First-principles data

formula  system  theory  remark  result
clean β-Si3N4(0001) slab  N atom (bonded to 2 C and Si, and to Si of the surface; N-C 1.51 to 1.52 Å, N-Si 1.93 Å, N-surface Si 1.86 Å) of intact adsorbed SiH2(NEt2)2, 0.67 nm⁻² coverage  r²SCAN ΔSCF on r²SCAN+rVV10 geometries  its lab check passed, but had no case like this; the surface is metastable, as it has a lower form; partly dissociated, with a bond stretched by over 18%; at best metastable, as a reacted form is lower  core-level N 1s binding energy (from the vacuum level of the adsorbate-free surface, calibrated to one measured line) 405.15 eV; core-level N 1s binding-energy shift (relative to the substrate's own line) 2.51 eV; initial-state part of the N 1s shift (relative to the substrate's own line) 2.33 eV; final-state (screening) part of the N 1s shift (relative to the substrate's own line) 0.18 eV
GaN(10-10), with one F on each top Ga and one H on each top N  N atom (in C8H25HfN4; bonded to 2 C and Hf; one of 3 alike) of reacted Hf(NMe2)4 (turned into C8H25HfN4 (with H from the slab, on F)), 1.01 nm⁻² coverage  r²SCAN ΔSCF on r²SCAN+rVV10 geometries  its lab check passed, but had no case like this; other products may be lower  core-level N 1s binding energy (from the vacuum level of the adsorbate-free surface, calibrated to one measured line) 403.61 eV; core-level N 1s binding-energy shift (relative to the substrate's own line) -0.10 eV; initial-state part of the N 1s shift (relative to the substrate's own line) -1.43 eV; final-state (screening) part of the N 1s shift (relative to the substrate's own line) 1.33 eV
diamond (111) capped by a monolayer of H, one on each top C  N atom (in C6H18HfN3; bonded to 2 C and Hf; one of 3 alike) of the adsorbed product of the step C-H* + Hf(NMe2)4 → C-Hf(NMe2)3* + HNMe2, 1.14 nm⁻² coverage  PBEsol ΔSCF on r²SCAN+rVV10 geometries  its lab check passed, but had no case like this; the product may have lower forms  core-level N 1s binding energy (from the vacuum level of the adsorbate-free surface, calibrated to one measured line) 402.69 eV
Si0.5Ge0.5(100), with OH on each dimer's Si and H on its Ge, on alternate sides of the row  N atom (in C8H26N4Sn; bonded to H, 2 C and Sn; donating an H bond to O; N-C 1.47 Å, N-Sn 2.44 Å) of reacted Sn(NMe2)4 (turned into C8H26N4Sn (with H2 from the slab, on Ge)), coverage 0.82 per nm²  HSE06 ΔSCF on r²SCAN+rVV10 geometries  its lab check passed, but had no case like this; one random arrangement of the alloy; other products may be lower  core-level N 1s binding energy (from the vacuum level of the adsorbate-free surface, calibrated to one measured line) 404.37 eV
InP(110) (clean surface)  N atom (in C6H18N3Ti; bonded to 2 C and Ti, and to In of the surface) of the adsorbed product of the step Ti(NMe2)4 → Ti(NMe2)3* + NMe2*, 0.68 nm⁻² coverage  PBEsol ΔSCF on r²SCAN+rVV10 geometries  its lab check passed, but had no case like this; the product may have lower forms  core-level N 1s binding energy (from the vacuum level of the adsorbate-free surface, calibrated to one measured line) 403.56 eV
SiO2 (amorphous, 4.1 surface F per nm²)  N atom (bonded to C and N) of intact adsorbed 1,2,4-triazole, 0.69 nm⁻² coverage  PBEsol ΔSCF on r²SCAN+rVV10 geometries  its lab check passed, but had no case like this; one small patch, and a learned potential made the glass; the surface is metastable, as it has a lower form  core-level N 1s binding energy (from the vacuum level of the adsorbate-free surface, calibrated to one measured line) 406.77 eV
pristine α-Al2O3(0001)  N atom (bonded to 2 C and Ta, and to Al of the surface; N-C 1.48 to 1.49 Å, N-Ta 2.44 Å, N-surface Al 1.94 Å) of intact adsorbed Ta(NMe2)5, 0.73 nm⁻² coverage  r²SCAN ΔSCF on r²SCAN+rVV10 geometries  its lab check passed, but had no case like this; partly dissociated, with a bond stretched by over 18%; at best metastable, as a reacted form is lower  core-level N 1s binding energy (from the vacuum level of the adsorbate-free surface, calibrated to one measured line) 403.42 eV
bare (101) surface of anatase TiO2  N atom (bonded to H, N and C; donating an H bond to O) of intact adsorbed benzotriazole, 0.86 nm⁻² coverage  PBEsol ΔSCF on r²SCAN+rVV10 geometries  its lab check passed, but had no case like this  core-level N 1s binding energy (from the vacuum level of the adsorbate-free surface, calibrated to one measured line) 406.24 eV
TiN(100) (clean surface)  surface N atom (bonded to 5 Ti, and to Si of the adsorbate; 0.1 Å above the adsorbate-free surface's top heavy atom) beside intact adsorbed SiH3Cl, 0.86 nm⁻² coverage  RPBE ΔSCF on r²SCAN+rVV10 geometries  its lab check passed, but had no case like this; at best metastable, as a reacted form is lower  core-level N 1s binding energy (from the Fermi level, calibrated to one measured line) 397.24 eV; core-level N 1s binding-energy shift (relative to the substrate's own line) 0.02 eV
AlN(10-10) (clean surface)  N atom (in C8H24N4Ta; bonded to 2 C and Ta; one of 2 alike) of reacted Ta(NMe2)5 (split into C8H24N4Ta (on Al and N) and C2H6N (on Al)), 0.59 nm⁻² coverage  PBEsol ΔSCF on r²SCAN+rVV10 geometries  its lab check passed, but had no case like this; other products may be lower  core-level N 1s binding energy (from the vacuum level of the adsorbate-free surface, calibrated to one measured line) 404.52 eV; core-level N 1s binding-energy shift (relative to the substrate's own line) 3.17 eV
MIM structure with a monoclinic HfO2(010) dielectric and TiN(001) electrodes  N atom (bonded to 4 Ti at 1.97 to 2.23 Å and 1 La at 2.36 Å; bonded to the added La; in the electrode's outer plane) at La on Ti's site (1.0 Å outside the electrode's outer plane) in a stack  PBEsol ΔSCF on r²SCAN geometries  atoms' shifts narrowly missed their lab check; one small model of the interface; the stack has a lower, rebuilt form; includes a wider rearrangement of the stack  core-level N 1s binding energy (from the Fermi level, calibrated to one measured line) 396.50 eV; core-level N 1s binding-energy shift (relative to the mean line inside the electrode without the defect) -0.76 eV; initial-state part of the N 1s shift (relative to the mean line inside the electrode without the defect) -0.76 eV; final-state (screening) part of the N 1s shift (relative to the mean line inside the electrode without the defect) 0.00 eV
bare hexagonal La2O3(0001)  N atom (bonded to 2 C and Si, and to La of the surface; one of 2 alike) of intact adsorbed SiMe2(NMe2)2, coverage 0.83 per nm²  r²SCAN ΔSCF on r²SCAN+rVV10 geometries  its lab check passed, but had no case like this; a little less sure, as it converged slowly  core-level N 1s binding energy (from the vacuum level of the adsorbate-free surface, calibrated to one measured line) 402.03 eV
clean (001) face of TiSi2 in the C54 structure  N atom (bonded to 2 H and C, and to Ti of the surface) of intact adsorbed MeNH2, 0.64 nm⁻² coverage  r²SCAN ΔSCF on r²SCAN+rVV10 geometries  its lab check passed, but had no case like this; the thin slab distorts; the surface is metastable, as it has a lower form  core-level N 1s binding energy (from the Fermi level, calibrated to one measured line) 400.66 eV
bare β-Ga2O3(010)  N atom (bonded to 2 C and Si, and to Ga of the surface; one of 2 alike) of intact adsorbed SiMe2(NMe2)2, coverage 0.73 per nm²  PBEsol ΔSCF on r²SCAN+rVV10 geometries  its lab check passed, but had no case like this; the surface is metastable, as it has a lower form; at best metastable, as a reacted form is lower  core-level N 1s binding energy (from the vacuum level of the adsorbate-free surface, calibrated to one measured line) 406.13 eV
Ru(0001), with a full layer of H in fcc hollows  N atom (in C16H40N4Ta, which has no bond to the surface; bonded to C and Ta) of reacted Ta(NtBu)(NEt2)3 (turned into C16H40N4Ta (with H from the slab, with no bond to the surface)), coverage 0.63 per nm²  r²SCAN ΔSCF on r²SCAN+rVV10 geometries  its lab check passed, but had no case like this; other products may be lower; the hole is probably overscreened in this small cell; a charge-transfer final state, so the main line may lie higher  core-level N 1s binding energy (from the Fermi level, calibrated to one measured line) 397.96 eV